DFT results

RPBE + transition-state theory with a kT/h prefactor predicts that an O₂Si-back-bonded Si dangling bond near the SiO2/Si(111) interface (1.4 Å into the amorphous SiO2 from interface 1, total charge 0, reaction: Si-H + HF → Si-F + H2) (remark: one path at one site in one model; the products have a lower arrangement; not checked against measurements) has a common logarithm of the zero-point-corrected back-reaction rate in s⁻¹ at 125 °C of -9.3 and a common logarithm of the zero-point-corrected back-reaction rate in s⁻¹ at 400 °C of 0.0. RPBE + transition-state theory with a kT/h prefactor gives an unsaturated bond on a Si atom bonded to three O atoms, close to the interface of SiO2 on Si0.5Ge0.5(001) strained to match Si (3.6 Å into the amorphous SiO2 from interface 2, total charge 0, reaction: Si-H + NH3 → Si-NH2 + H2) (remark: one path at one site in one model; the products have a lower arrangement; not checked against measurements) a common logarithm of the zero-point-corrected back-reaction rate in s⁻¹ at 125 °C of -6.3 and a common logarithm of the zero-point-corrected back-reaction rate in s⁻¹ at 400 °C of 1.8.